HSE06 predicts that the carbon interstitial in B-O$_{5}$Ta$_{2}$ (remark: a lower state may be missing; a further charge may be stable; this method missed its lab check) has a highest stable defect charge state of 4 e and a lowest stable charge state of -2 e. HSE06 predicts that Mo on Ti's site in Pb2ZrTiO6 (R3m) (remark: a further charge may be stable) has a highest stable defect charge state of 2 e. r2SCAN with HSE06 band edges predicts that a boron substitutional on hafnium in HfO$_{4}$Zr (P$\bar{1}$) (ordered phase of the alloy) (remark: this method missed its lab check) has a highest stable defect charge state of 3 e and a lowest stable charge state of -1 e. HSE06 predicts that the palladium interstitial in zinc blende AsIn (F$\bar{4}$3m) (remark: a lower state may be missing; a further charge may be stable; a charge may not be stable; this method missed its lab check) has a highest stable defect charge state of 1 e and a lowest stable charge state of 0.00 e. DD-RSH-CAM predicts that substitutional strontium in c-Si has a highest stable defect charge state of 1 e. dielectric-dependent range-separated hybrid r2SCAN predicts that fluorine atom replacing tellurium in a free-standing 2H-WTe$_{2}$ monolayer has a most positive thermodynamically stable charge of 1 e and a most negative stable charge state of -1 e. DD-RSH-CAM gives La on Y's site in YAl3N4 (Cm) (an ordered alloy) (remark: a charge may not be stable; the carriers may be the host's own) a highest stable defect charge state of 2 e. HSE06 gives the lithium interstitial in N$_{5}$Ta$_{3}$ (Cmcm) (remark: a lower state may be missing; this method missed its lab check) a highest stable defect charge state of 1 e and a lowest stable charge state of 0.00 e. r2SCAN with HSE06 band edges predicts that As on La's site in hexagonal La2O3 (P-3m1) (remark: a further charge may be stable) has a highest stable defect charge state of 2 e and a lowest stable charge state of 0.00 e. DD-RSH-CAM gives Ru on Al's site in InAl7N8 (Cm) (an ordered alloy, on the 4b site with 4 N neighbours at a mean 1.90 Å) a highest stable defect charge state of 3 e and a lowest stable charge state of -2 e. HSE06 predicts that a germanium substitutional on molybdenum in 2H-MoSe$_{2}$ (P6$_{3}$/mmc) has a highest stable defect charge state of 0.00 e and a lowest stable charge state of -2 e. HSE06 predicts that the zinc interstitial in cubic AlP (remark: a lower state may be missing; a further charge may be stable; this method missed its lab check) has a highest stable defect charge state of 2 e and a lowest stable charge state of 0.00 e. r2SCAN+rVV10 with HSE06 band edges predicts that the boron interstitial in 2H-Se$_{2}$W (remark: a lower state may be missing) has a highest stable defect charge state of 1 e and a lowest stable charge state of -1 e. HSE06 gives a tungsten substitutional on aluminum in Al$_{7}$N$_{8}$Sc (Cm) (ordered alloy, Wyckoff position 2a, coordinated by 4 N at an average distance of 1.91 Å) a highest stable defect charge state of 3 e and a lowest stable charge state of -2 e. HSE06 gives an oxygen substitutional on carbon in beta-CSi (remark: a further charge may be stable) a highest stable defect charge state of 2 e and a lowest stable charge state of 0.00 e. HSE06 predicts that the hydrogen interstitial in gamma-InSe (remark: a lower state may be missing) has a highest stable defect charge state of 1 e and a lowest stable charge state of -1 e.